## MgS2 (Pnma)
DFT (r2SCAN) results
magnetic moment per atom: 0.0 μ_B/atom

## YAuO2 (R-3m, no. 166)
hybrid DFT (HSE06) results
magnetic moment per atom: 0.0 μ_B/atom

## Zr2NbAu (P4_2/mmc, no. 131)
DFT (r2SCAN) results
magnetic moment per atom: 0.0 μ_B/atom

## scheelite samarium orthovanadate
DFT-PBEsol results
remark: 4f moments left out
magnetic moment per atom: 0.0 μ_B/atom

## MgGaI3 (R-3, no. 148)
optB86b-vdW results
magnetic moment per atom: 0.0 μ_B/atom

## Ni2B (dinickel boride) (I4/mcm, no. 140)
DFT (r2SCAN) results
magnetic moment per atom: 0.0 μ_B/atom

## Hg5As2Br4 (I-4, no. 82)
r2SCAN+rVV10 results
magnetic moment per atom: 0.0 μ_B/atom

## NaNbOF4 (Cc, no. 9)
r2SCAN+rVV10 results
magnetic moment per atom: 0.0 μ_B/atom

## ordered PtAs1.5P0.5 (R-3, no. 148)
DFT (r2SCAN) results
magnetic moment per atom: 0.0 μ_B/atom

## CsTaWO6 (P4_1, no. 76)
DFT (r2SCAN) results
magnetic moment per atom: 0.0 μ_B/atom

## MgCrHf2N4 (I-4m2, no. 119)
DFT (r2SCAN) results
magnetic moment per atom: 0.4 μ_B/atom

## Na5LuW4O16 (I41/a)
DFT (r2SCAN) results
magnetic moment per atom: 0.0 μ_B/atom

## MgPtAl (F-43m, no. 216)
DFT (r2SCAN) results
magnetic moment per atom: 0.0 μ_B/atom

## BiMg2GaTe2 (P6_3/mmc, no. 194)
rev-vdW-DF2 results
magnetic moment per atom: 0.0 μ_B/atom

## MgZrSi (Pnma, no. 62)
DFT-PBEsol results
magnetic moment per atom: 0.0 μ_B/atom

## Sn6SiF16 (C2/c, no. 15)
r2SCAN+rVV10 results
magnetic moment per atom: 0.0 μ_B/atom

## ordered Mg0.5Hg0.5Br (R-3m, no. 166)
r2SCAN+rVV10 results
magnetic moment per atom: 0.0 μ_B/atom

## orthorhombic BaBr2 (Pnma)
r2SCAN+rVV10 results
magnetic moment per atom: 0.0 μ_B/atom

## Ra2AuPb (Fm-3m, no. 225)
DFT-PBEsol results
magnetic moment per atom: 0.0 μ_B/atom

## CaTiN2 (Pmmn, no. 59)
r2SCAN+rVV10 results
magnetic moment per atom: 0.0 μ_B/atom

## K2LaYO4 (C2/m, no. 12)
DFT (r2SCAN) results
magnetic moment per atom: 0.0 μ_B/atom

## γ-GeSe (P63mc)
rev-vdW-DF2 results
magnetic moment per atom: 0.0 μ_B/atom

## CaP (calcium monophosphide) (P-62m, no. 189)
DFT (r2SCAN) results
magnetic moment per atom: 0.0 μ_B/atom

## SrZnGa (P-6m2, no. 187)
DFT (r2SCAN) results
magnetic moment per atom: 0.0 μ_B/atom

## Ba4Nb7O15 (P4/mmm, no. 123)
DFT (r2SCAN) results
magnetic moment per atom: 0.0 μ_B/atom

## TlMoO3(IO3) (Pna2_1, no. 33)
DFT (r2SCAN) results
magnetic moment per atom: 0.0 μ_B/atom

## NaAlSiO4 (P2_1/c, no. 14)
r2SCAN+rVV10 results
magnetic moment per atom: 0.0 μ_B/atom

## PtCu (P-6m2, no. 187)
DFT (r2SCAN) results
magnetic moment per atom: 0.0 μ_B/atom

## Li8BaCd (R3m, no. 160)
r2SCAN+rVV10 results
magnetic moment per atom: 0.0 μ_B/atom

## KNbWO6 (Cm)
DFT (r2SCAN) results
magnetic moment per atom: 0.0 μ_B/atom

## Cs2LiCoF6 (P-3m1, no. 164)
r2SCAN+U results
magnetic moment per atom: 0.0 μ_B/atom

## AsPSe3 (R3m, no. 160)
r2SCAN+rVV10 results
magnetic moment per atom: 0.0 μ_B/atom